Computed values

Formula, Symmetry, Case, Theory, Remark, "Lowest-lying phonon scattering resonance frequency, phase-shift derived, sharp or broad [THz]"
4H-silicon carbide, -, "phosphorus substituting for carbon, 4H, C(k) site, q = +1", r2SCAN + T-matrix, not checked against measurements; the defect's scattering is probably a little low; a charged defect's resonance can depend on the cell's size, 7.7
wurtzite GaN, P63mc, "Rh on Ga's site, charge +2", r2SCAN + T-matrix, not checked against measurements; the defect's scattering is probably a little low; a charged defect's resonance can depend on the cell's size, 3.4